compound & system & theory & remark & result \\
\hline
amorphous-phase InGaZnO₄ & Zn atom (bonded to 4 O; 3.88 Å from the defect) at interstitial H (charge -1; as a hydroxyl; nearest metals Zn at 2.3 Å, Ga at 2.3 Å, In at 2.6 Å, Ga at 2.7 Å and Ga at 3.2 Å) & r2SCAN & such values missed their lab check; a learned potential made the glass; it may ionize in a larger cell; metals trap two of the electrons, and in HSE06 such forms are almost never as stable as charge +1; includes a lasting rearrangement of the glass & quadrupole coupling C_Q of ⁶⁷Zn 43.9 MHz; field-gradient asymmetry η 0.57 \\
amorphous In-Ga-Zn oxide (In:Ga:Zn = 4:1:1) & Zn atom (bonded to 5 O at 1.94 to 2.19 Å), defect-free, quenched sample 2 & r2SCAN & such values missed their lab check; a learned potential made the glass & quadrupole coupling C_Q of ⁶⁷Zn 30.5 MHz; field-gradient asymmetry η 0.51 \\
a-InZnO (In:Zn = 1:3) & Zn atom (bonded to 4 O; 3.96 Å from the defect) at an O vacancy (charge +2; the missing O was bonded to 3 In and 1 Zn; nearest metals Zn at 1.7 Å, In at 2.6 Å, In at 2.7 Å, In at 2.8 Å and Zn at 3.2 Å) & HSE06 on r2SCAN geometries & such values missed their lab check; a learned potential made the glass; includes a lasting rearrangement of the glass & quadrupole coupling C_Q of ⁶⁷Zn 25.4 MHz \\
a-InZnO (In:Zn = 1:1) & Zn atom (bonded to 4 O; 3.36 Å from the defect) at an O vacancy (charge 0; the missing O was bonded to 1 In and 3 Zn; nearest metals Zn at 1.5 Å, Zn at 1.7 Å, Zn at 1.7 Å, Zn at 2.7 Å and In at 3.0 Å) & HSE06 on r2SCAN geometries & such values missed their lab check; a learned potential made the glass; it may ionize in a larger cell; includes a lasting rearrangement of the glass; the sign means little, as η is near 1 & quadrupole coupling C_Q of ⁶⁷Zn -18.3 MHz \\